formula; symmetry; system; method; remark; result
SnC5Si2; I-4; -; LDA; -; volume 10.1 Å³/atom
orthorhombic Ta2WVS8; Pmm2; -; HSE06+D3(BJ); doubtful; spin polarization near the Fermi level -13.13 %
trigonal IrCu2 (0001) surface; P-3m1; 18.8 Å thick; PBEsol; -; average DOS within approximately ±0.2 eV of the Fermi level 0.708 states/eV per atom
tetragonal ordered GaP0.25As0.5Sb0.25; P-42m; -; r2SCAN; -; "unit-cell edge length a 5.734 Å; c 5.726 Å"
beta-Mn-type Mo3Al2C; -; iron substitutional on molybdenum, 1 out of 12; r2SCAN; -; substitutional energy 0.35 eV
monoclinic Pb3S2Te (010) surface; C2/c; 19.5 Å thick; BLYP; -; electron affinity 4.00 eV
AuAgCu2; Pmmm; (110) surface, 4.4 Å film; r2SCAN; -; "mean nearest-neighbour distance 2.630 Å; film thickness (nucleus to nucleus) 2.497 Å; shortest nearest-neighbor distance 2.565 Å"
orthorhombic VCrB2; Amm2; -; rMS-RPBEl; -; average DOS within approximately ±0.4 eV of the Fermi level 0.500 states/eV per atom
Lu5Rh3; P63/mcm; neutral Lu vacancy (8-fold site), 32-atom cell, Rh-rich; r2SCAN; -; energy of formation 0.40 eV
Pb2Sn8Se5Te5; P1; Sb substituting for Te (site 2 of 5), 1 in 10; BEEF-vdW; -; calculated HOMO-LUMO gap 0.000 eV
monoclinic Ni2Sn2Sb; P21/m; -; r2SCAN+rVV10; doubtful: it includes the strain energy of another functional's geometry; formation energy from the elements -0.09 eV/atom
TaRuCoGa; F-43m; neutral Ga-on-Ru antisite, 32-atom cell, from the pure elements; r2SCAN+rVV10; doubtful: it includes the strain energy of another functional's geometry; energy of formation 1.89 eV
trigonal Li2ReI6; P-31m; -; r2SCAN+rVV10; not the ground state; calculated energy gap 1.18 eV
tetragonal Cu2MoSe4; I-42m; isolated sheet, 1 monolayer; r2SCAN; -; electron affinity 4.35 eV
delafossite LaCuO2; R-3m; In substituting for Cu, 1 in 8; DD-RSH-CAM; -; "calculated widest DOS gap near the Fermi level EF 2.505 eV; calculated HOMO-LUMO gap 2.505 eV"
SrPdGe3; I4mm; -; v2-sregTM; -; average DOS within approximately ±0.4 eV of the Fermi level 0.333 states/eV per atom